Calculated properties

r2SCAN gives NaRh4SbAs2 [P4/mmm] a bulk modulus B of 120 GPa.
r2SCAN+rVV10 predicts that Na$_2$PtAs$_2$ [Cmcm] has a bulk modulus B of 34 GPa.
r2SCAN gives CaNp$_2$B$_6$ [P6/mmm] a bulk modulus B of 137 GPa.
r2SCAN predicts that cubic elpasolite Cs$_2$NaYF$_6$ has a bulk modulus B of 38 GPa.
PBE gives LuS$_2$ [P2$_1$/c] a bulk modulus B of 83 GPa.
r2SCAN+rVV10 gives CsTl$_2$SbTe$_4$ [I$\bar{4}$2m] a bulk modulus B of 16 GPa.
r2SCAN+rVV10 predicts that LiBeAs [P6$_3$/mmc] has a bulk modulus B of 53 GPa.
r2SCAN predicts that LaCuSn [P6$_3$/mmc] has a bulk modulus B of 71 GPa.
r2SCAN+rVV10 predicts that CsAg$_2$Br$_3$ [Cmcm] has a bulk modulus B of 16 GPa.
r2SCAN gives rocksalt CsF a bulk modulus B of 26 GPa. When CsF (Fm-3m) is measured, the bulk modulus is 23.89 GPa (NaCl structure, 298 K, from single-crystal elastic constants).
r2SCAN+rVV10 predicts that KB$_3$O$_5$ [P2$_1$2$_1$2$_1$] has a bulk modulus B of 34 GPa.
PBE predicts that CrV$_3$N$_4$ [P$\bar{6}$m2] has a bulk modulus B of 339 GPa.
r2SCAN+rVV10 gives RbCo$_2$GeO$_6$ [P312] a bulk modulus B of 79 GPa.
r2SCAN predicts that SrOs$_2$B$_2$ [Fddd] has a bulk modulus B of 174 GPa.
r2SCAN predicts that Zr$_9$Be$_8$Si$_4$Te$_3$ [P$\bar{6}$2m] has a bulk modulus B of 123 GPa.
r2SCAN gives TlNi2SbTe2 [P63/mmc] a bulk modulus B of 49 GPa.
r2SCAN gives Th2NH3 [P-3m1] a bulk modulus B of 140 GPa.
r2SCAN gives RuBe4Si [F-43m] a bulk modulus B of 199 GPa.
PBE gives Mg5Be3B12 [P2/m] a bulk modulus B of 145 GPa.
PBE predicts that NaPF$_6$ [Fm$\bar{3}$m] has a bulk modulus B of 21 GPa.
r2SCAN predicts that NaBeAlF$_6$ [F$\bar{4}$3m] has a bulk modulus B of 119 GPa.
r2SCAN predicts that Al2CrTe4 [I4/m] has a bulk modulus B of 20 GPa.
r2SCAN+rVV10 gives RbAlGe$_3$O$_8$ [P4$_2$/m] a bulk modulus B of 178 GPa.
r2SCAN predicts that Ru$_2$NbIn [Fm$\bar{3}$m] has a bulk modulus B of 230 GPa.